When monoclinic GeC5Si2 (No. 8) is calculated with LAK (remark: doubtful: it includes the strain energy of another functional's geometry), the heat of formation is 0.28 eV per atom.
We ran PET-OMat-S (machine-learned potential) on rhombohedral Ge2SiN4 (No. 160) and found that its heat of formation is -0.29 eV per atom.
When Nb2VB3 (I4/mmm) is calculated with DFT (PBEsol) (remark: doubtful: it includes the strain energy of another functional's geometry), the heat of formation is -0.49 eV per atom.
We ran DFT (PBE) on orthorhombic Ba2Sn (No. 62) and found that its heat of formation is -0.61 eV per atom.
We ran r2SCAN meta-GGA on cubic Rb2ScInF6 (No. 225) (remark: doubtful: it includes the strain energy of another functional's geometry) and found that its heat of formation is -3.27 eV per atom.
When orthorhombic CrCTe (No. 31) is calculated with DFT (PBE), the heat of formation is 0.62 eV per atom.
We ran DFT-LDA on C11b niobium disilicide and found that its heat of formation is -0.53 eV per atom. When NbSi2 (hexagonal, P6222) is measured, the formation enthalpy is -138.1 kJ/mol, or -0.4771 eV/atom (298 K).
We ran LAK on tetragonal Fe2Co3Ni3 (No. 99) (remark: doubtful: it includes the strain energy of another functional's geometry) and found that its heat of formation is -0.03 eV per atom.